crystal & symmetry & functional & remark & ΔE relative to the P2/m ordered structure (46% unlike pairs) [meV per atom] \\
\hline
BaSr$_{2}$MgTe$_{4}$ (barium strontium magnesium telluride) & Imma & BLYP & doubtful: it includes the strain energy of another functional's geometry & 0.07 \\
Na$_{2}$TlInBr$_{4}$ (sodium thallium indium bromide) & P-1 & DFT (r2SCAN) & doubtful: it includes the strain energy of another functional's geometry & 22.37 \\